{"formula": "aminated monoclinic HfO2(001) with 3.8 bridging NH2 and 3.8 bridging OH per square nanometre", "case": "band of the symmetric C-H stretch of CH3 bonded to Si (3 modes per cell) at the reacting site after the step N-H* + SiMe3(NMe2) → N-SiMe3* + HNMe2, cell area 1.1 nm²", "xc": "r2SCAN+rVV10", "remark": "not checked against measurements; the product may have lower forms", "IIR per cell (E ⊥ surface) [km/mol]": 1.7}